Computed values

Formula	Case	Theory	Remark	Result
isolated slab with 8 metal-atom layers built from bulk P21/c HfO2 in the (101) orientation	H2O uptake: 3 per 41 Å² per face	PBEsol on r²SCAN+rVV10 geometries	not checked against measurements; sensitive to the arrangement of H	magnitude of the difference between its faces' vacuum levels 0.00 eV
OH-terminated α-cristobalite SiO2(101) with 4.9 single Si-OH groups per nm²	band of the bend of OH bonded to Ru (mixed with the torsion of OH bonded to Si; one mode per cell) at the reacting site after the step O-Ru(C5H5)(CO)2* + H2O → O-Ru(OH)(CO)2* + CpH (earlier: RuCpEt(CO)2 binds at O-H and loses Et as C2H6), supercell cross-section 1.6 nm²	r²SCAN+rVV10	not checked against measurements; the product may have lower forms	infrared intensity (per cell, field normal to the surface) 8.0 km/mol